First-principles data

According to DFT-r2SCAN, NdRh2Si2 (space group I4/mmm) (remark: 4f moments left out) has a net moment of 0.00 μB per atom.

At the r2SCAN+rVV10 level, the CdMgSi2P4 (110) surface (space group I-4) shows a semilocal electron affinity of 4.04 eV and a semilocal ionisation energy of 5.70 eV.

At the DFT-r2SCAN level, the AlAgMg2 (221) surface (space group Cmcm) shows a surface energy of 0.92 J/m².

At the r2SCAN+U level, MnMg3O4 (space group I4/mmm) shows an energy of formation of -2.75 eV per atom.